DFT results

1. Ni-Zn-Al compound NiZn2Al (P63/mmc, hexagonal), on the lattice of PtZn2Al: OFR2 density of states within about 0.2 eV of the Fermi energy 0.275 states/eV per atom
2. Cd7ZnSeTe7 (R3m): HSE (remark: doubtful: it includes the strain energy of another functional's geometry) formation energy -0.60 eV atom⁻¹
3. Ni-Ag-Cu-Sn compound Ni7AgCuSn3 (Imm2, orthorhombic): MACE-MPA-0 (machine-learned potential) (remark: without LO-TO splitting) maximum zone-center phonon frequency (no LO-TO splitting) 225 cm⁻¹
4. Heusler MnNi2Sb: LDA magnetic moment per atom 0.97 Bohr magnetons per atom [experimental value: saturation moment per atom = 0.825 μB]
5. Ca-Hf-Rh compound Ca3HfRh8 (P3m1, trigonal): MS-B86bl density of states within about 0.4 eV of the Fermi energy 0.774 states/eV per atom
6. YPd2Sb (P63/mmc): r²SCAN density of states within about 0.2 eV of the Fermi energy 0.573 states/eV per atom
7. Co-Ga compound Co7Ga (I4/mmm, tetragonal): BLYP magnetic moment per atom 1.20 Bohr magnetons per atom
8. yttrium gallium indium nitride (Y2GaInN4) (Cmmm, orthorhombic), on the lattice of Y2ScInN4: optB88-vdW density of states within about 0.2 eV of the Fermi energy 0.029 states/eV per atom
9. Y2TaNbO8 (Pnc2), at 12 GPa: PBE0@PBE calculated band gap 5.83 eV
10. Zr3NbAl2C2 (P3m1): GGA-PBEsol cell volume per atom 16.2 Å³ per atom
11. Hf3SnS7Se (P3m1): r2SCAN+D3(BJ) calculated minimum direct energy gap 1.722 eV
12. CoNiCu3Al5 (Cm): PET-OMat-S (machine-learned potential) Hill-averaged shear modulus G_H 66.01 GPa, Young's modulus (Voigt–Reuss–Hill average) 168.7 GPa, Hill-averaged Poisson ratio 0.278, isotropic aggregate V_P 6.260 km s⁻¹, aggregate shear-wave velocity V_S 3.472 km s⁻¹, θ_D from the mean sound velocity 484.3 K
13. NbZrSTe3 (P3m1): HSE density of states within about 0.2 eV of the Fermi energy 0.562 states/eV per atom
14. B2Ga5N8Sc (P3m1, trigonal): HSE D_calc 5.265 g/cm3, mean nearest-neighbour (NN) spacing 1.805 Å, cell length a 3.091 Å, lattice parameter c 20.09 Å, mean Ga-site bond distance (CN = 4) 1.919 Å
15. Ir2Co5 (R-3m): r²SCAN magnetic moment per atom 1.52 Bohr magnetons per atom
16. BaHSeI (P63mc): LAK cell volume per atom 36.6 Å³ per atom